Calculated properties

Crystal	Symmetry	Case	Functional	Remark	Result
Au7AgSn2Sb2	C2/m	neutral antimony vacancy defect, 24-atom supercell, referenced to the pure elements	PBEsol	doubtful	defect formation enthalpy ΔH_f 0.90 eV
HfZrGe2	R-3m	-	SCAN+rVV10	-	density of states N(E) averaged over approximately E_F ± 0.4 eV 0.258 states/eV per atom
IrPdGe2	Pmn21	neutral boron interstitial, 32-atom simulation cell	r2SCAN	-	largest displacement of a host atom 0.344 Å
ScRhPt2	P4/mmm	neutral Pt-on-Sc antisite, 32-atom cell, from the pure elements	r2SCAN+SOC	-	defect formation enthalpy ΔH_f 3.88 eV
Li6Be3Si2Ge	Imm2	-	WC	-	calculated band gap E_g 0.24 eV
Ba2NiTe4O10Cl2	P-1	neutral oxygen vacancy defect (site 1 of 5), 38-atom simulation cell	N12	-	calculated HOMO-LUMO gap 0.748 eV
MgNi4Zn	F-43m	Ag substituting for Zn, 1 in 4	SG4	-	density of states N(E) averaged over approximately E_F ± 0.4 eV 0.945 states/eV per atom
chalcopyrite CdSnP2	I-42d	bismuth substitutional on cadmium, on 1 of 8 sublattice sites	r2SCAN+SOC	-	calculated HOMO-LUMO gap 0.000 eV
Ti2SnO6	P-31m	(10-11) surface, 12.4 Å film	r2SCAN+D3(BJ)-ATM	-	ionization energy 7.65 eV
(100)-oriented SrCu2SiS4 surface	I-42m	6.1 Å thin film	HSE06	-	E_vac − E_CBM 3.17 eV
(110)-oriented HfTa3Si2 surface	Fmm2	6.6 Å thin film	r2SCAN	-	density of states N(E) averaged over approximately E_F ± 0.2 eV 0.831 states/eV per atom
CuNiZn2Si	P2/m	-	r2SCAN+rVV10	-	atomic volume 13.1 Å3/atom
(11-20)-oriented Fe5Si surface	P-3m1	3.9 Å thin film	PBEsol+SOC	-	density of states N(E) averaged over approximately E_F ± 0.2 eV 1.062 states/eV per atom; highest spin moment of any atom 2.411 μ_B; maximum on-site orbital magnetic moment (absolute value) 0.054 μ_B
Ga4Al4N5As3	Cm	neutral gallium vacancy defect (next to 2 N), 32-atom simulation cell	HSE06	-	density of states N(E) averaged over approximately E_F ± 0.4 eV 0.125 states/eV per atom
Cs2PdHgBr6	I4/mmm	Cl substituting for Br (next to 1 Pd), 1 in 24	PBEsol	-	energy of substitution -0.18 eV
PdNi5	P-6m2	(11-20) surface, 3.8 Å film	PBEsol	-	surface energy σ 2.33 J m⁻²
Ga5P3Sb2	Imm2	-	HSE06	-	calculated band gap E_g 0.90 eV
TiCo8	I4/mmm	-	PBEsol	-	crystal density 8.924 g/cm3; mean distance to the closest neighbouring atom 2.398 Å; a-axis length 7.437 Å; c 3.494 Å; mean nearest-neighbour (NN) distance of cobalt for a coordination number of 12 2.471 Å
(100)-oriented IrCo4Al5 surface	Cmmm	8.1 Å thin film	HSE06	-	workfunction 4.72 eV
(010)-oriented Cs2PdS2 surface	Immm	18.4 Å thin film	r2SCAN	-	surface energy σ 0.50 J m⁻²
NbWMo2	P4/mmm	neutral molybdenum-on-niobium antisite defect, 32-atom supercell, referenced to the pure elements	PBEsol	-	defect formation enthalpy ΔH_f 0.26 eV
Ca4Zn3In	I4/mmm	neutral calcium-on-indium antisite defect, 32-atom supercell, referenced to the pure elements	HSE06	doubtful: it includes the strain energy of another functional's geometry	defect formation enthalpy ΔH_f 1.92 eV
(100)-oriented MgTiZn surface	P4/nmm	7.9 Å thin film	HSE06	-	calculated band gap E_g 0.00 eV
Ag4BiSb	F-43m	-	r2SCAN	-	density of states N(E) averaged over approximately E_F ± 0.4 eV 0.363 states/eV per atom
CrPtPd6	P4/mmm	Ga substituting for Pt, 1 in 4	mBEEF	-	density of states N(E) averaged over approximately E_F ± 0.4 eV 1.177 states/eV per atom; spin polarization near the Fermi level 35.47 %; highest spin moment of any atom 3.561 μ_B
TiV	P4/nmm	-	PBEsol	-	density of states N(E) averaged over approximately E_F ± 0.2 eV 1.589 states/eV per atom; mean Fermi velocity ⟨v_F⟩ 2.952 10⁵ m/s; G_Hill 35.19 GPa; isotropic Young's modulus in the Voigt–Reuss–Hill (VRH) scheme 97.54 GPa; C11 236.3 GPa; C12 92.27 GPa
Sb2GeO5	Cmc21	-	PBEsol	-	m_e* 0.56 mₑ
Ca3ZnO	R-3m	aluminum substitutional on zinc, on 1 of 7 sublattice sites	r2SCAN	-	density of states N(E) averaged over approximately E_F ± 0.4 eV 0.534 states/eV per atom
Zr2InAl	I4/mmm	-	r2SCAN+rVV10	-	density of states N(E) averaged over approximately E_F ± 0.4 eV 0.614 states/eV per atom
Ge2SiC	Pm	neutral silicon vacancy defect (next to 2 Ge and 2 Si), 24-atom simulation cell	r2SCAN	-	average outward displacement of the defect's nearest neighbors -0.081 Å; largest displacement of a host atom 0.551 Å
Mg2ZnV2O8	C2/m	-	PBEsol	-	E_f -2.41 eV per atom
Sr2Ni4GeSi	P-3m1	-	PET-OMat-S (machine-learned potential)	-	E_f -0.44 eV per atom